We ran PBEsol on rescaled r2SCAN geometries on a free-standing (001) nanofilm (thickness 1.82 nm) of HfSi₂ in Cmcm (thickness of 10 atomic planes) (remark: this method missed its lab check on elements' work functions) and found that its Φ is 4.38 eV.
When near-interfacial O_i defect in an a-HfO₂/a-InGa₃Zn₂O₈ stack (3.1 Å from interface 1 in a-HfO₂, coordinated by 1 Hf and 2 O in the +2 charge state and by 4 Hf in the -2 charge state) is calculated with HISS (remark: one site in one model; the defect moves or rebonds away from this site; its depth differs with its charge; the same calculation in HSE06 missed its lab check), the defect level (+2/+1) above EV of a-InGa₃Zn₂O₈ is 2.01 eV.
We ran HISS on a Rh(Hf) center in ordered Hf₀.₅Zr₀.₅O₂ in Pc (M_tot = 0 μ_B at q = -1, M_tot = 1 μ_B at q = -2) (remark: such barriers missed their lab check, and real ones can be far lower) and found that its Marcus-theory energy barrier to electron capture, initial charge -1 is 0.11 eV.
When a Zn atom (bonded to 4 O at 1.98 to 2.03 Å) in amorphous indium zinc oxide with an atomic In:Zn ratio of 1:1 (undefected host, quenched structure no. 5) is calculated with LAK on r2SCAN geometries (remark: such values missed their lab check; a learned potential made the glass), the ⁶⁷Zn quadrupolar coupling constant C_Q is 19.4 MHz.
We ran r²SCAN on the (V(Ca) + Oᵢ) complex in CaSi in Cmcm (remark: only metastable, as the same atoms are lower as a pair) and found that its relaxation volume V_rel calculated with a supercell of 192 lattice sites is 4.6 Å^3, its separation between the defect atom and its nearest Si neighbour is 1.66 angstrom, its separation between the O defect and the vacancy center is 2.49 angstrom and its Q_Bader(O), defect atom is -1.62 e.
When a Taᵢ center in ordered Mg₀.₅Zn₀.₅Se in P-4m2 (alloy with ordered site occupancies) is calculated with DD-RSH-CAM, the nearest-neighbor Ta-Se distance (charge state +5) is 2.40 angstrom, the nearest-neighbor Ta-Se distance (charge state +4) is 2.45 angstrom, the nearest-neighbor Ta-Se distance (charge state +3) is 2.65 angstrom, the nearest-neighbor Ta-Se distance (charge state +2) is 2.75 angstrom, the nearest-neighbor Ta-Zn distance (charge state +1) is 2.56 angstrom and the nearest-neighbor Ta-Se distance (charge state 0) is 2.46 angstrom.
When the reaction NiCp(NO)* → Ni(NO)* + (Cp)* on Ni-terminated δ-Ni2Si(100) (axes b < a < c) precovered with 4.8 I per nm² (in-plane cell area 1.05 nm²) is calculated with RPBE//rev-vdW-DF2 (remark: the saddle has no imaginary mode on a rigid slab; the clean surface was searched harder than the layer; it binds differently on the clean surface), the transition-state energy relative to that on the clean surface, both referenced to the gas phase is 2.01 eV.
We ran rev-vdW-DF2//r2SCAN+rVV10 on the reaction N-SiHCl2* + H → N-SiCl2* + H2 (hydrogen abstraction by a radical; following N-H* + SiHCl3 → N-SiHCl2* + HCl; the grafted Si is bonded to one NH of the surface) on β-Si3N4(0001) with 6.0 NH2 and 6.0 NH per nm² (1.50 nm² cell) (remark: not checked against measurements; no saddle was found) and found that its overall energy barrier including desorption (largest rise from any state to a subsequent one) is 0.05 eV.
We ran r2SCAN with semicore states on a Zn atom (bonded to 4 O at 1.94 to 2.03 Å) in amorphous gallium zinc oxide with an atomic Ga:Zn ratio of 2:1 (undefected host, quenched structure no. 3) (remark: such values missed their lab check; a learned potential made the glass) and found that its ⁶⁷Zn quadrupolar coupling constant C_Q is -19.9 MHz.
We ran harmonic transition-state theory on r2SCAN+rVV10//rev-vdW-DF2 on the CH₃CH(CH₃)O ligand dissociation Ti(CH₃CH(CH₃)O)4* → Ti(CH₃CH(CH₃)O)3* + CH₃CH(CH₃)O* on the Si-terminated (111) surface of C54 TiSi₂ at an H precoverage of 13.2 nm⁻² (in-plane cell area 1.82 nm²) (remark: the same calculation in rev-vdW-DF2 missed its lab check on clean surfaces' barriers; the layer has a lower arrangement that the search missed; the saddle has no imaginary mode on a rigid slab; the surface itself rearranges; the search may have missed a lower arrangement of the layer; may include a further rebuilding of the surface; any barrier to entering the layer is left out; may be too fast, as any rise to the separated fragments isn't counted) and found that its log10 of the reactive sticking probability at 300 °C, assuming no blocking by the layer is -5.5.
When the transition state of the gas-phase ligand exchange Cu(acac)2 + SiCl4 → Cu(acac)Cl + SiCl3OC(CH3)(CHC(CH3)(O)) (doublet path, step 2 of 2; acac: acetylacetonate) is calculated with ωB97X-D3(BJ), the r(Si–O) for the bond made in the reaction is 1.67 angstrom and the MBO(Si–O) for the bond formed during the reaction is 1.02.
When perovskite SrTiO3 with 4 Nd for Sr and 4 Al for Ti in 8 formula units (one quasi-random cell, stress-free, space group Cc, pseudocubic axes a ≤ b ≤ c, single domain at 0 K and fixed strain) is calculated with r2SCAN+rVV10 with PBEsol's Born charges and ε∞ (remark: this method missed its lab check; omits the quantum motion that keeps real SrTiO3 non-polar), the large-signal εr (E ∥ a, ±1 MV/cm) is 41.2, the ΔPa at E = 1 MV/cm (stiffer polarity) is 3.55 μC/cm², the ESD at 1 MV/cm along a (stiffer bias polarity) is 1.75 J/cm³, the field-induced polarization along a at 1 MV/cm (softer sense) is 3.57 μC/cm² and the energy storage density (ESD) at 1 MV/cm in the softer of the ±a directions is 1.78 J/cm³.